First-principles data

| Compound | Space group | Theory | Orbital moments (spins along b, Ni) [μB] | Orbital moments (spins along b, Rh) [μB] |
|---|---|---|---|---|
| VFeNiRh | Pmmm | r2SCAN+SOC | 0.021 | 0.027 |